Computed values

- Ag2AuSn4 (space group C2/m): PBEsol ΔH<sub>f</sub> -0.07 eV per atom
- TeO3 (space group R-3c), -1.6% uniaxial strain along [0001]: PBEsol effective mass of electrons 0.51 m₀
- HfIr6Sn (space group P4/mmm): HSE06 computed energy gap 0.00 eV
- Fe<sub>4</sub>Pd<sub>4</sub>Pt<sub>5</sub> (space group I4/m): PET-OMat-S (machine-learned potential) ΔH<sub>f</sub> -0.18 eV per atom